compound; space group; case; theory; remark; result
surface reaction CH2OH(ads) → CHOH(ads) + H(ads) on C49-TiSi2(021) with Si termination (lattice parameters a < c < b); -; -; rev-vdW-DF2; -; "length of the breaking C-H bond in the transition state 1.60 Å; magnitude of the imaginary frequency at the transition state in the rigid-slab approximation 1002 1/cm; net QTAIM charge on the adsorbate in the transition state -1.16 e; zero-point energy correction to the forward activation energy -0.18 eV"
EtCpH adsorbed on Ru/Si-terminated CsCl-type RuSi(110); -; EtCpH: 1-ethylcyclopentadiene; r2SCAN+rVV10//rev-vdW-DF2; the same calculation in rev-vdW-DF2 missed its lab check on binding energies; "harmonic Gibbs free energy of adsorption at 10 Pa and 200 °C -0.12 eV; harmonic Gibbs free energy of adsorption at 10 Pa and 300 °C 0.18 eV; harmonic Gibbs free energy of adsorption at 10 Pa and 400 °C 0.48 eV"
aqueous oxidation of the Si-Si bond of SiH(OH)-SiH2 in the ring SiH(OH)(SiH2)3 (a cluster model of amorphous silicon) by peracetic acid; -; 3 extra explicit H2O, [etchant] = 1 M, multistep oxidation pathway; ωB97M-V/SMD//B3LYP-D4; this method missed its lab check; "gas-phase electronic term ΔE‡_gas of the Gibbs energy of activation at 25 °C 6.4 kJ mol⁻¹; implicit solvation contribution to the free energy barrier at 25 °C 2.1 kJ mol⁻¹; zero-point component ΔE_ZPE of the Gibbs activation energy at 25 °C 5.4 kJ mol⁻¹; thermal correction to ΔH‡ at 25 °C (ZPE not included) -3.2 kJ mol⁻¹; entropy term (-TΔS) of the free energy barrier at 25 °C 61.4 kJ mol⁻¹"
SiH2Cl2 on p(2×2)-O/Ir(111), 0.25 ML O in fcc hollows; -; coverage 0.98 per nm², reacted: split into SiHCl (on Ir and O), OH (with O from the surface, unbound) and Cl (on Ir), 1 Si-H and 1 Si-Cl bonds opened; r2SCAN+rVV10; "not checked against measurements; other products may be lower"; reactive adsorption energy from the gas (negative if exothermic) -3.30 eV
the gas-phase dissociative electron attachment e⁻ + TaMeCl4 → TaCl4⁻ + CH3; -; -; ωB97M-V//ωB97X-D3(BJ); "not checked against measurements; a ground state's spin is unsure"; thermochemical threshold Eth(0 K) 0.36 eV
unsupported 8-cation-layer Hf0.5Zr0.5O2 (-101) slab cleaved from the monoclinic P21/c phase; -; clean slab, Hf planes alternating with Zr planes, in-plane lattice optimized, areas referred to the as-cut slab; HSE06 on r2SCAN+rVV10 geometries; "not checked against measurements; the k-mesh can miss a band edge"; "ionization energy averaged over both surfaces 7.61 eV; electron affinity averaged over both surfaces 1.86 eV; calculated VBM–CBM gap (counting any surface states) 5.75 eV"
amorphous SiOCN (hydrogen content 11 at.%, cell composition Si40O40N18C10H14); -; reaction Si-N + HF → Si-F + H-N of one molecule with one Si-N bond, single site selected for a low product, r(Si–N) = 1.75 Å, 2 O + 2 N on the attacked Si, 3 Si on the leaving N, angles to the bond 125°/126°; r2SCAN+rVV10; "barely checked against measurements; the glass is a bond-switching model; probably about 0.2 eV too low, to judge by coupled cluster on molecules"; "barrier height ΔE‡ relative to the infinitely separated molecule and glass 0.44 eV; reaction barrier measured from the molecule's most stable state beside the bond 0.92 eV"
amorphous HfO2 surface with an OH density of 6.7 nm⁻²; -; "reaction [C6H13S]* + Hf(NMe2)4 → NMe2* + [C6H13S]Hf(NMe2)3 (Hf(NMe2)4 = tetrakis(dimethylamido)hafnium) at a full inhibitor layer of hexanethiol (bound by HexSH + OH* → C6H13S* + H2O; 4.2 per nm²), less one molecule per cell,, 10 Pa gas pressure, 1.19 nm² cell"; transition-state theory on ωB97M-V//r2SCAN+rVV10; "not checked against measurements; from a constrained structure, not a true saddle; in the adsorbed product the ligand only bridges to the surface; one patch of a glass that a learned potential made; the constraint may raise the top; the separated products may be too high; with estimated vibrations"; "log10 of net reaction events per site per second at 150 °C, disregarding competing reactions -5.3; log10 of net reaction events per site per second at 250 °C, disregarding competing reactions -5.4; log10 of net reaction events per site per second at 350 °C, disregarding competing reactions -5.4"
the aqueous equilibrium [Si(OH)3(H2O)2]⁺ ⇌ [Si(OH)4] + H2O + H⁺; -; -; PBE0-D3(BJ)/SMD//B3LYP-D4 with no outer waters and a literature proton hydration energy; "the same calculation in ωB97M-V/SMD missed its lab check; the method's mean absolute error on like measurements is 4.1 log units"; pKa value at 25 °C -14.9
hydroxylated MgO(111) substrate with 13.1 × 10¹⁴ bridging OH groups/cm²; -; "surface O atom (bonded to 2 H and 3 Mg; donating an H bond to Cl, donating an H bond to O; 0.2 Å above the adsorbate-free surface's top heavy atom) beside intact adsorbed TiCl4, adsorption density 1.09 nm⁻²"; r2SCAN ΔSCF on r2SCAN+rVV10 geometries; "its lab check passed, but had no case like this; a bond of the surface opens"; "O 1s BE (vs. E_vac of the adsorbate-free surface, one-point calibration to experiment) 536.31 eV; EB(O 1s) − EB(substrate O 1s) 4.08 eV; O 1s initial-state shift vs. the substrate line 3.30 eV; core-hole screening contribution to the O 1s BE shift relative to the substrate signal 0.78 eV"
SiMe3(NEt2) adsorbed on amorphous SiO2 with 4.1 Si-CH3 per nm²; -; coverage 0.69 per nm², intact; RPBE-D3//r2SCAN+rVV10; "not checked against measurements; one small patch, and a learned potential made the glass"; binding energy to the surface (negative if bound) -0.63 eV
amorphous In-Ga mixed oxide with a molar In-to-Ga ratio of 3:1; -; "O atom (bonded to 2 In and 1 Ga; 2.46 Å from the defect) at interstitial H (charge -1; as H on metal; nearest metals Ga at 1.5 Å, Ga at 3.0 Å, In at 3.0 Å, Ga at 3.1 Å and Ga at 3.2 Å)"; LAK on r2SCAN geometries; "such values missed their lab check; a learned potential made the glass; usually not the lowest form at this charge"; ¹⁷O QCC (C_Q) 5.56 MHz
an adatom of Si on free-standing monolayer 2H-MoSe2; -; -; HSE; -; "maximum stable charge state 2 e; q_min (stable charge states) 0.00 e"
symmetric Σ17 (530)[001] tilt boundary in bcc Mo with Ru atoms at the interface; -; substitutional at Mo site, 1.15 solute atoms/nm²; LAK + Landauer transport; "the same calculation in r2SCAN missed its lab check on pure metals' clean boundaries; may not be converged"; "solute contribution to the specific grain boundary resistance -0.066 fΩ m²; AR 0.871 fΩ m²; average reflection probability R 50.1 %; area-normalised Landauer conductance, G/A 0.5756 ×10¹⁵ S/m²"
gaseous CH2=C=O; -; name: ketene; ωB97M-V without VV10//ωB97X-D3(BJ); -; "magnitude of the dipole moment 1.45 D; mean static electronic polarizability volume α′ 4.30 Å3"
CH3N(CH)CCH/CoAl(110) with mixed Al/Co termination; -; -; RPBE//rev-vdW-DF2; the same calculation in rev-vdW-DF2 missed its lab check; formation energy referenced to gas-phase CH4, NH3 and H2 6.01 eV
amorphous In-Ga-Zn oxide (In:Ga:Zn = 2:1:1); -; "O atom (bonded to 1 In, 1 Ga and 1 Zn; 1.55 Å from the defect) at interstitial H (charge +1; as a hydroxyl; nearest metals Ga at 2.3 Å, Zn at 2.5 Å, In at 2.7 Å, Ga at 2.7 Å and Zn at 2.8 Å)"; r²SCAN; "not checked against measurements; a learned potential made the glass; without the cell's charged background, about 0.2 eV higher per unit of positive charge; with the core hole its sign may differ"; "O 1s BE shift (initial state only) vs. mean O BE of the defect-free film 0.52 eV; initial-state oxygen 1s core-electron binding energy minus that of the same atom without the defect 0.49 eV"
Cu(111)-adsorbed SiOCH(CH2N(CH3)2)(CH3); -; -; RPBE//rev-vdW-DF2; the same calculation in rev-vdW-DF2 missed its lab check; formation energy with respect to gaseous CH4, NH3, H2O, SiH4 and H2 5.91 eV
O vacancy capturing one H in amorphous In-Ga-O (In:Ga = 1:1); -; averaged over sites; HISS; "a learned potential made the glass; not checked against measurements; leaves out levels buried in the valence band, so may be too shallow; some of its traps are shallow in r2SCAN, and may ionise in a larger cell"; occupied defect-state KS energy minus CBM energy, charge -1 -1.59 eV
cubic aluminum monophosphide; -; Ti_Al center; DD-RSH-CAM; "less sure for a partly filled d or f shell; this method missed its lab check"; "trap level Et − Ev (+/0) 0.89 eV; trap depth Ec − Et (+/0) 1.60 eV; trap level Et − Ev (0/-) 2.17 eV; trap depth Ec − Et (0/-) 0.32 eV"
amorphous 1:3:6 indium-gallium-zinc oxide; -; Ga atom (bonded to 5 O at 1.88 to 2.05 Å), pristine structure from quench run 2; LAK on r2SCAN geometries; "such values missed their lab check; a learned potential made the glass"; ⁷¹Ga C_Q 17.5 MHz
Cl + Pb system (two neutral atoms in free space); -; lowest-energy state found, μ > 0 for Pb(δ+) polarity; scalar-relativistic r2SCAN; -; electric dipole moment μ(r = 2.2 Å) 1.69 D
amorphous In-Ga mixed oxide with a molar In-to-Ga ratio of 1:5; -; "O atom (neighbours Ga at 1.83 Å (which has 4 O), Ga at 1.90 Å (4 O), Ga at 2.05 Å (4 O); 2.29 Å from the defect) at an O vacancy holding one H (charge -1; as H on metal; the missing O was bonded to 3 Ga; nearest metals Ga at 1.8 Å, Ga at 1.9 Å, Ga at 2.2 Å, Ga at 3.3 Å and Ga at 3.9 Å)"; r²SCAN; "such values missed their lab check; a learned potential made the glass; metals trap two of the electrons, and in HSE06 such forms are almost never as stable as charge +1"; "¹⁷O QCC (C_Q) 5.37 MHz; η (EFG) 0.75"
nickel; Fm-3m; solute element Ag at the (111)-oriented free surface, unreconstructed vicinal (332) surface, close-packed B-type steps (triangular microfacet), terrace width 11.3 Å, Ag adatom in an fcc hollow site on the terrace, one per 7.3 Å of step length; r2SCAN+rVV10 on rescaled PBEsol geometries; -; μ(Ag) 0.0 μB
bare Au(111); -; ordered monolayer of the thiol C12H26S (R-SH → RS* + ½ H2, R = dodecyl), 3.92 molecules per nm², 2 per cell; BEEF-vdW on rev-vdW-DF2 geometries; "not checked against measurements; without the metal adatoms that real thiolates bind; without the herringbone reconstruction"; ΔE_rxn per molecule (vs uncoated surface + gas, negative if favourable) -0.80 eV
zinc-blende gallium(III) antimonide; -; N_i center; r2SCAN+rVV10 with HSE06 band edges; "a further charge may be stable; a lower state may be missing"; "most positive stable charge state 0.00 e; q_min (lowest stable charge state) -1 e"
H-terminated Si(110) (apart from the reaction site); -; band of the bend of SiH bonded to three Si (4 modes per cell) at the reacting site before the step AsH3(g) → AsH2* + H* (at two bonded surface atoms (bare Si and bare Si)), simulation cell of 1.3 nm²; r2SCAN+rVV10; -; "position of the band's lowest-lying mode in the harmonic approximation 617 1/cm; harmonic frequency ω of the band's highest-frequency mode 636 1/cm"
CH3C(O)CHC(CH2)O adsorbed on Al/Ir-terminated IrAl(110); -; -; r2SCAN+rVV10//rev-vdW-DF2; the same calculation in rev-vdW-DF2 missed its lab check; formation energy referenced to gas-phase CH4, H2O and H2 4.63 eV
TiN(111) terminated by a full O overlayer where the next N plane would sit, with one H per three O; -; reaction O-H* + MoOCl4 → O-MoOCl3* + HCl, supercell area of 0.93 nm²; optB88-vdW//r2SCAN+rVV10; "r2SCAN+rVV10 missed its lab check on barriers; a lower path may exist; includes a rearrangement of the surface"; barrier height measured from the adsorbed state 0.70 eV
amorphous 4:1:1 indium-gallium-zinc oxide; -; "In atom (neighbours O at 2.05, 2.12, 2.14 and 2.32 Å; nearest metal Zn at 3.21 Å; 1.99 Å from the defect) with the most spin in its sphere at an O vacancy (charge +1; the missing O was bonded to 3 In and 1 Zn; nearest metals In at 2.0 Å, In at 2.3 Å, Zn at 2.4 Å, In at 2.4 Å and Zn at 3.2 Å)"; r²SCAN; "a learned potential made the glass; it may ionize in a larger cell; this form is never the stable one in HSE06"; "local s spin magnetization inside the PAW sphere 0.085 electrons; p spin population ρp inside the atom's PAW sphere 0.065 electrons; d component of the site-projected spin magnetisation (PAW sphere) 0.007 electrons"
initially bare GaN(10-10), after adsorbing 2.0 F per nm²; -; reaction 1/2 F2(g) → F(surface), 0.99 nm² cell; rev-vdW-DF2//r2SCAN+rVV10; not checked against measurements; coverage-averaged reaction energy, 0 → this coverage -2.68 eV
hydroxylated wurtzite ZnO(0001), with 5.6 bridging OH per nm²; -; "O atom (in C5H7O2; bonded to C, and to Zn of the surface; one of 2 alike) of reacted acetylacetone (enol) (split into C5H7O2 (on Zn) and H (on O)), coverage 0.92 per nm²"; PBEsol ΔSCF on r2SCAN+rVV10 geometries; "the slab has an unscreened polarization field; the slab's own field lowers the top's lines by roughly 0.2 eV against the substrate's; other products may be lower"; "O 1s BE (vs. E_vac of the adsorbate-free surface, one-point calibration to experiment) 534.98 eV; EB(O 1s) − EB(substrate O 1s) 1.45 eV"